Computed values

When La2Ta4Si3GeC2 (I4mm) is calculated with r²SCAN-L (remark: doubtful: it includes the strain energy of another functional's geometry), the mixing enthalpy with respect to P4/mmm LaTa2Si2C and P4/mmm LaTa2Ge2C is -1.026 meV/atom.